Calculated properties

crystal; system; theory; remark; negative of the energy of occupied level 8 relative to vacuum, counted from the highest, degenerate levels grouped [eV]; negative of the energy of occupied level 9 relative to vacuum, counted from the highest, degenerate levels grouped [eV]; negative of the energy of occupied level 10 relative to vacuum, counted from the highest, degenerate levels grouped [eV]; negative of the energy of occupied level 11 relative to vacuum, counted from the highest, degenerate levels grouped [eV]; negative of the energy of occupied level 12 relative to vacuum, counted from the highest, degenerate levels grouped [eV]; negative of the energy of occupied level 13 relative to vacuum, counted from the highest, degenerate levels grouped [eV]
gaseous Sn(OH)(dmap); name: (1-dimethylamino-2-propoxo)(hydroxo)tin; G0W0@ωB97X-D3(BJ)//ωB97X-D3(BJ); not checked against measurements; 13.5; 13.5; 13.8; 14.3; 14.6; 15.4